With GGA-PBEsol, we obtain for a neutral vacant Te site in a sheet of HfSTe (biaxial strain ε_∥ = +2%, cell size 36 atoms, pure-element references) (remark: doubtful: it includes the strain energy of another functional's geometry) a formation energy of 2.41 eV.

Calculations on a neutral Al-on-In antisite (site 2 of 4) in In4AlPAs4 in Cm (30-atom supercell) with GGA-PBEsol yield a calculated largest energy gap near the Fermi level of 0.211 eV and a calculated energy gap between occupied and unoccupied states of 0.211 eV.

With r2SCAN+D3(BJ), we obtain for the indium gallium aluminum antimonide In3Ga3Al4Sb10 in Pm (remark: doubtful: it includes the strain energy of another functional's geometry) a mixing energy relative to Ga3Al2Sb5 and In3Al2Sb5 in the Cm structure of 4.281 meV per atom.

With GGA-PBE, we obtain for In substituting for Sn (site 3 of 3) in SnSiGe2 in P3m1 (1 in 9) (remark: doubtful: it includes the strain energy of another functional's geometry) a substitution energy E_sub of 0.34 eV.